Within r2SCAN+rVV10, B3N in Cmmm, orthorhombic is found to have a D(E) averaged from about 0.2 eV below to about 0.2 eV above EF of 0.123 states/eV per atom.
Co2PdAl4 in Imm2 was studied in OFR2, where its D(E) averaged from about 0.2 eV below to about 0.2 eV above EF equals 0.505 states/eV per atom.
Cl2Po in P4/mmm, tetragonal (relaxed from Pmmm) was studied in HSE, where its D(E) averaged from about 0.2 eV below to about 0.2 eV above EF equals 0.436 states/eV per atom, its average electron speed at the Fermi level equals 8.444 10⁵ m/s, its elastic tensor component C11 equals 95.71 GPa, its elastic tensor component C12 equals 13.35 GPa, its elastic tensor component C13 equals 29.63 GPa and its elastic tensor component C33 equals 117.7 GPa.
Ag2AlLiSc4 in R-3m, rhombohedral was studied in LDA, where its D(E) averaged from about 0.2 eV below to about 0.2 eV above EF equals 1.160 states/eV per atom.